Cu2 Pd1 Ti2 Zn2 [R-3m], Zn(Pd)^0 defect, 28-atom supercell
functional: r2SCAN meta-GGA
mean outward shift of the defect site's first shell of neighbours: -0.004 Å
largest shift of a host atom: 0.019 Å

Fe2Si8As3P5 [P1]
functional: PET-OMat-S (machine-learned potential)
energy of formation: -0.21 eV per atom

Al4 Co1 Ni2 [C2/m], (100) surface plane, 13.1 Å thin film
functional: WC
density of states within about 0.2 eV of the Fermi level: 0.373 states/eV per atom

Cu8 Sn1 [I4/mmm]
functional: MS-B86bl
remark: doubtful
density of states within about 0.2 eV of the Fermi level: 0.274 states/eV per atom

Al3 Ga1 P1 Sb3 [R3m], (11-20) surface plane, 8.5 Å thin film
functional: HSE06 hybrid DFT
calculated band gap: 1.46 eV

Co3 Ti2 Y1 [P4/mmm]
functional: SOGGA
density of states within about 0.4 eV of the Fermi level: 0.855 states/eV per atom

Au1 La2 O1 P2 [C2/m], (110) surface plane, 11.9 Å thin film
functional: r2SCAN meta-GGA
electron affinity: 2.37 eV

NiCuC4N4, neutral C-on-N antisite in a sheet, 20-atom cell, from the pure elements
functional: MACE-MPA-0 (machine-learned potential)
defect formation energy: 2.92 eV

Fe1 Ir1 La1 Si2 [I-4m2]
functional: PET-OMat-S (machine-learned potential)
lowest optical phonon at the zone centre (negative if imaginary): 121.7 cm⁻¹

Pd4Bi4TeSe3 [R3]
functional: PET-MAD-S 1.6 (machine-learned potential)
energy of formation: -0.40 eV per atom

monazite-type CaSO4 [P2_1/c], Se(S) defect, on 1 of 4 sublattice sites
functional: HSE12
calculated widest gap near the Fermi level: 7.248 eV
calculated gap between filled and empty levels: 7.248 eV

Hg1 Se1 Te1 Zn1 [Pmn2_1], (100) surface plane, 4.3 Å thin film
functional: r2SCAN+SOC
electron affinity: 3.61 eV

Bi3 In1 Sb2 Te9 [Cm], isolated sheet, 2-layer
functional: HSEsol+SOC
calculated band gap: 0.37 eV

C2 Hf3 N2 Ti1 [P4/mmm], C(N)^0 defect, 32-atom simulation cell, with respect to the elemental phases
functional: DFT (PBEsol)
defect formation energy: 1.77 eV

In6NP4As [R3], S substituting for P (site 2 of 2), 1 in 8
functional: HSE06 hybrid DFT
calculated gap between filled and empty levels: 0.000 eV

In1 S6 Sb3 [P2_1/m], isolated sheet, 1 layer thick
functional: r2SCAN+D3(BJ)
calculated band gap: 1.32 eV